PBEsol+DMFT gives the point defect $\mathrm{Co_{Cu}}$ (8-fold site) in CuFeSb (R3m) (1 in every 8 substituted) a largest long-lived d-shell local moment in the paramagnetic state of 2.403 μ_B and a maximum equal-time d-shell moment of 2.640 μ_B.

PBEsol+DMFT predicts that Al$_5$CoIr$_4$ (P4/mmm) has a largest long-lived d-shell local moment in the paramagnetic state of 0.275 μ_B, a maximum equal-time d-shell moment of 1.349 μ_B and a ratio of the quasiparticle effective mass to the band mass of 1.342.

PBEsol+DMFT gives a sheet of MnCr2O8 (P-3) (1 layer) a largest long-lived d-shell local moment in the paramagnetic state of 2.833 μ_B and a maximum equal-time d-shell moment of 3.060 μ_B.

PBEsol+DMFT gives the point defect $\mathrm{Fe_{Mn}}$ in HfMn$_4$Sc (F-43m) (1 in every 16 substituted) a largest long-lived d-shell local moment in the paramagnetic state of 0.794 μ_B and a maximum equal-time d-shell moment of 2.178 μ_B.

PBEsol+DMFT predicts that marcasite-type NiSe2 (Pnnm) has a largest long-lived d-shell local moment in the paramagnetic state of 0.242 μ_B, a maximum equal-time d-shell moment of 1.085 μ_B and a ratio of the quasiparticle effective mass to the band mass of 1.472.

PBEsol+DMFT gives D03 triiron aluminide a largest long-lived d-shell local moment in the paramagnetic state of 2.211 μ_B and a maximum equal-time d-shell moment of 2.538 μ_B.

PBEsol+DMFT gives Cu substituting for Mn in MnCo2Sn (Fm-3m) (1 in 8) a largest long-lived d-shell local moment in the paramagnetic state of 3.532 μ_B and a maximum equal-time d-shell moment of 3.688 μ_B.

PBEsol+DMFT predicts that the (110) facet of AsRhZr (F-43m) (4.3 Å thick) has a largest long-lived d-shell local moment in the paramagnetic state of 0.024 μ_B and a maximum equal-time d-shell moment of 1.199 μ_B.

PBEsol+DMFT gives the point defect $\mathrm{Li_{Ti}}$ in B2 RuTi (1 in every 16 substituted) a largest long-lived d-shell local moment in the paramagnetic state of 0.057 μ_B and a maximum equal-time d-shell moment of 1.558 μ_B.

PBEsol+DMFT gives the neutral point defect $\mathrm{Al_{Pt}}$ in Al$_4$Co$_2$NiPt (R-3m) (32-atom simulation cell) a largest long-lived d-shell local moment in the paramagnetic state of 0.397 μ_B and a maximum equal-time d-shell moment of 1.358 μ_B.

PBEsol+DMFT predicts that the neutral point defect $\mathrm{V_{Br}}$ in Br$_2$H$_4$MnO$_2$ (C2/m) (36-atom simulation cell) (remark: not the ground state) has a largest long-lived d-shell local moment in the paramagnetic state of 4.874 μ_B and a maximum equal-time d-shell moment of 4.887 μ_B.

PBEsol+DMFT predicts that the (10-10) facet of Al$_6$MnSi$_2$ (P-62m) (5.9 Å thick) has a largest long-lived d-shell local moment in the paramagnetic state of 1.135 μ_B and a maximum equal-time d-shell moment of 2.084 μ_B.

PBEsol+DMFT predicts that N substituting for C (next to 3 Cr and 3 Ti) in TiCr3C2Si2 (P3m1) (1 in 8) has a largest long-lived d-shell local moment in the paramagnetic state of 0.574 μ_B and a maximum equal-time d-shell moment of 1.991 μ_B.

PBEsol+DMFT gives Cr$_5$NaSe$_8$ (C2/m) a largest long-lived d-shell local moment in the paramagnetic state of 3.215 μ_B and a maximum equal-time d-shell moment of 3.422 μ_B.

PBEsol+DMFT predicts that a freestanding sheet of I$_4$MgV (P2/m) (layer count 2) has a largest long-lived d-shell local moment in the paramagnetic state of 3.022 μ_B and a maximum equal-time d-shell moment of 3.110 μ_B.

PBEsol+DMFT gives the point defect $\mathrm{W_{Ti}}$ in cubic titanium trialuminide (6.25% W doping) a largest long-lived d-shell local moment in the paramagnetic state of 0.174 μ_B and a maximum equal-time d-shell moment of 1.662 μ_B.

PBEsol+DMFT predicts that the (110) facet of CoCrP$_2$ (Pmc2$_1$) (8.2 Å thick) has a largest long-lived d-shell local moment in the paramagnetic state of 2.052 μ_B and a maximum equal-time d-shell moment of 2.731 μ_B.

PBEsol+DMFT predicts that Co$_4$CuTi (F-43m) has a largest long-lived d-shell local moment in the paramagnetic state of 0.478 μ_B, a maximum equal-time d-shell moment of 1.622 μ_B and a ratio of the quasiparticle effective mass to the band mass of 1.772.

PBEsol+DMFT gives Ag$_3$CrS$_4$ (Fmm2) a largest long-lived d-shell local moment in the paramagnetic state of 1.032 μ_B, a maximum equal-time d-shell moment of 2.144 μ_B and a ratio of the quasiparticle effective mass to the band mass of 1.908.

PBEsol+DMFT predicts that VB2 (P-3m1) has a largest long-lived d-shell local moment in the paramagnetic state of 0.118 μ_B and a maximum equal-time d-shell moment of 1.762 μ_B.

PBEsol+DMFT gives MgO$_{10}$P$_2$V$_2$ (C2/m) a largest long-lived d-shell local moment in the paramagnetic state of 1.033 μ_B and a maximum equal-time d-shell moment of 1.589 μ_B.

PBEsol+DMFT predicts that the (010) facet of F$_5$Rb$_2$Ti (Immm) (6.3 Å thick) has a largest long-lived d-shell local moment in the paramagnetic state of 0.977 μ_B and a maximum equal-time d-shell moment of 1.204 μ_B.

PBEsol+DMFT predicts that K2H2VOF5 (C2/c) has a largest long-lived d-shell local moment in the paramagnetic state of 1.969 μ_B and a maximum equal-time d-shell moment of 2.093 μ_B.

PBEsol+DMFT predicts that the point defect $\mathrm{Re_{Ni}}$ in B2 nickel monoaluminide (Pm-3m) (1 in every 16 substituted) has a largest long-lived d-shell local moment in the paramagnetic state of 0.057 μ_B and a maximum equal-time d-shell moment of 0.940 μ_B.